## free-standing 2H-MoS$_{2}$ monolayer with Fe at the Mo site
rev-vdW-DF2 results
thermodynamically stable charge state with the Fermi level at mid-gap: 0.00 e

## Ge on Se's site in free-standing monolayer 2H-WSe2
HSE results
thermodynamically stable charge state with the Fermi level at mid-gap: -1 e
largest stable q (signed): 0.00 e
stable charge state, min.: -1 e

## intralayer interstitial Mn in free-standing monolayer WS$_{2}$ (2H phase)
HSE results
thermodynamically stable charge state with the Fermi level at mid-gap: 1 e
largest stable q (signed): 1 e
stable charge state, min.: -1 e

## an adatom of Au on free-standing monolayer 1T-PtSe2
rev-vdW-DF2 results
thermodynamically stable charge state with the Fermi level at mid-gap: 0.00 e

## Mo on Te's site beside a vacancy of Te in the same plane in free-standing monolayer 2H-MoTe2
rev-vdW-DF2 results
thermodynamically stable charge state with the Fermi level at mid-gap: 0.00 e

## Ag on Se's site in free-standing monolayer 2H-MoSe2
HSE results
thermodynamically stable charge state with the Fermi level at mid-gap: 0.00 e
largest stable q (signed): 1 e
stable charge state, min.: -1 e

## an adatom of Bi on free-standing monolayer PdSe2 (pentagonal)
HSE results
thermodynamically stable charge state with the Fermi level at mid-gap: 0.00 e
largest stable q (signed): 1 e
stable charge state, min.: -1 e

## single Ga vacancy in a freestanding GaS monolayer
rev-vdW-DF2 results
thermodynamically stable charge state with the Fermi level at mid-gap: -1 e

## an adatom of Au on free-standing monolayer 2H-WTe2
dielectric-dependent range-separated hybrid r²SCAN results
remark: a further charge may be stable
thermodynamically stable charge state with the Fermi level at mid-gap: 0.00 e
largest stable q (signed): 1 e
stable charge state, min.: -1 e

## vacancy of S beside a vacancy of S in the same plane in free-standing monolayer WSSe (Janus 2H)
r²SCAN+rVV10 results
thermodynamically stable charge state with the Fermi level at mid-gap: 0.00 e

## V_S in free-standing monolayer 1T-PtS$_{2}$
HSE results
thermodynamically stable charge state with the Fermi level at mid-gap: 0.00 e
largest stable q (signed): 1 e
stable charge state, min.: -1 e

## freestanding β-phase ZrNCl monolayer with one Zr atom replaced by Cl
HSE results
thermodynamically stable charge state with the Fermi level at mid-gap: -1 e
largest stable q (signed): 2 e
stable charge state, min.: -1 e

## W atom occupying the N lattice site of a freestanding h-BN single layer
dielectric-dependent range-separated hybrid r²SCAN results
thermodynamically stable charge state with the Fermi level at mid-gap: 0.00 e
largest stable q (signed): 1 e
stable charge state, min.: -1 e

## B-for-P substitution in suspended monolayer black phosphorus
dielectric-dependent range-separated hybrid r²SCAN results
thermodynamically stable charge state with the Fermi level at mid-gap: 0.00 e
largest stable q (signed): 0.00 e
stable charge state, min.: -1 e

## Ir substituting for Pd in freestanding pentagonal-structured monolayer PdS$_{2}$
HSE results
thermodynamically stable charge state with the Fermi level at mid-gap: 0.00 e
largest stable q (signed): 0.00 e
stable charge state, min.: -1 e

## zinc substituting for germanium in a free-standing black-phosphorus-like puckered GeS monolayer
dielectric-dependent range-separated hybrid r²SCAN results
remark: a charge is only barely stable
thermodynamically stable charge state with the Fermi level at mid-gap: 0.00 e
largest stable q (signed): 0.00 e
stable charge state, min.: -1 e

## Re substituting for W in free-standing monolayer WSi$_{2}$N$_{4}$
rev-vdW-DF2 results
thermodynamically stable charge state with the Fermi level at mid-gap: 1 e

## In interstitial embedded within the layer of free-standing monolayer InSe
r²SCAN+rVV10 results
thermodynamically stable charge state with the Fermi level at mid-gap: 1 e

## lateral Se divacancy within one Se sublayer of suspended monolayer GaSe
HSE results
thermodynamically stable charge state with the Fermi level at mid-gap: 0.00 e
largest stable q (signed): 2 e
stable charge state, min.: -2 e

## Sn-site C in free-standing 1T-SnS$_{2}$ single layer
dielectric-dependent range-separated hybrid r²SCAN results
remark: a further charge may be stable; a charge is only barely stable
thermodynamically stable charge state with the Fermi level at mid-gap: 0.00 e
largest stable q (signed): 2 e
stable charge state, min.: -2 e

## Hf-site Zr in free-standing 1T-HfS$_{2}$ single layer
rev-vdW-DF2 results
thermodynamically stable charge state with the Fermi level at mid-gap: 0.00 e

## Hf-site Ti in free-standing 1T-HfSe$_{2}$ single layer
dielectric-dependent range-separated hybrid r²SCAN results
thermodynamically stable charge state with the Fermi level at mid-gap: 0.00 e
largest stable q (signed): 0.00 e
stable charge state, min.: -1 e